compound, space group, method, remark, ΔH_mix relative to Mg2PbSnTe4 (P2/m) and Zn2PbSnTe4 (P2/m) [meV/atom]
MgZnPbSnTe4, P2/m, DFT-PBEsol, doubtful: the cell and its end members may not have kept one structure, 7.832